First-principles data

formula	space group	functional	result
Sn4AuPt3Ba2	P-4m2	r2SCAN	states at the Fermi level per eV per atom of its element (Ba 5d) 0.54; states at the Fermi level per eV per atom of its element (Pt 5d) 0.27; states at the Fermi level per eV per atom of its element (Au 5d) 0.12; states at the Fermi level per eV per atom of its element (Sn 5s) 0.046; states at the Fermi level per eV per atom of its element (Sn 5p) 0.55
Pt3RuCa2Ge4	P-4m2	r2SCAN	states at the Fermi level per eV per atom of its element (Ca 3d) 0.33; states at the Fermi level per eV per atom of its element (Ru 4d) 0.58; states at the Fermi level per eV per atom of its element (Pt 5d) 0.23; states at the Fermi level per eV per atom of its element (Ge 4s) 0.056; states at the Fermi level per eV per atom of its element (Ge 4p) 0.34
AgGaSn2	P4/mmm	r2SCAN	states at the Fermi level per eV per atom of its element (Ag 4d) 0.054; states at the Fermi level per eV per atom of its element (Ga 4s) 0.089; states at the Fermi level per eV per atom of its element (Ga 4p) 0.27; states at the Fermi level per eV per atom of its element (Sn 5s) 0.11; states at the Fermi level per eV per atom of its element (Sn 5p) 0.34
La2Ni4IrSb3	P-4m2	r2SCAN	states at the Fermi level per eV per atom of its element (La 5d) 0.59; states at the Fermi level per eV per atom of its element (La 4f) 0.084; states at the Fermi level per eV per atom of its element (Ni 3d) 0.81; states at the Fermi level per eV per atom of its element (Ir 5d) 1.50; states at the Fermi level per eV per atom of its element (Sb 5s) 0.025; states at the Fermi level per eV per atom of its element (Sb 5p) 0.35
Pd6YLa	P4/mmm	r2SCAN	states at the Fermi level per eV per atom of its element (La 5d) 0.38; states at the Fermi level per eV per atom of its element (La 4f) 0.029; states at the Fermi level per eV per atom of its element (Y 4d) 0.30; states at the Fermi level per eV per atom of its element (Pd 4d) 0.069
Pt3Sc	P63/mmc	r2SCAN	states at the Fermi level per eV per atom of its element (Sc 3d) 0.20; states at the Fermi level per eV per atom of its element (Pt 5d) 0.80
SnPd3Sc2	P-3m1	r2SCAN	states at the Fermi level per eV per atom of its element (Sc 3d) 0.64; states at the Fermi level per eV per atom of its element (Pd 4d) 0.22; states at the Fermi level per eV per atom of its element (Sn 5s) 0.033; states at the Fermi level per eV per atom of its element (Sn 5p) 0.43
Sn3Zn3Sc2	Pmmm	r2SCAN	states at the Fermi level per eV per atom of its element (Sc 3d) 0.69; states at the Fermi level per eV per atom of its element (Zn 3d) 0.008; states at the Fermi level per eV per atom of its element (Sn 5s) 0.072; states at the Fermi level per eV per atom of its element (Sn 5p) 0.25
AuGa	Cmcm	r2SCAN	states at the Fermi level per eV per atom of its element (Au 5d) 0.074; states at the Fermi level per eV per atom of its element (Ga 4s) 0.093; states at the Fermi level per eV per atom of its element (Ga 4p) 0.35
Ni7Mg3B2	R-3m	r2SCAN	states at the Fermi level per eV per atom of its element (Ni 3d) 0.53; states at the Fermi level per eV per atom of its element (B 2p) 0.22
Zr3PdAl3Si2	P-62m	r2SCAN	states at the Fermi level per eV per atom of its element (Zr 4d) 1.25; states at the Fermi level per eV per atom of its element (Pd 4d) 0.18; states at the Fermi level per eV per atom of its element (Al 3p) 0.17; states at the Fermi level per eV per atom of its element (Si 3p) 0.12
Au	I4/mmm	r2SCAN	states at the Fermi level per eV per atom of its element (Au 5d) 0.085